First-principles data

[optB88-vdW] PtSnTe (Pca21, #29): density of states within about 0.4 eV of the Fermi level = 0.175 states/eV per atom
[r2SCAN+D3(BJ)] AsBaHMg(11-20) slab (P3m1, #156), 9.0 Å film: electron affinity = 2.2 eV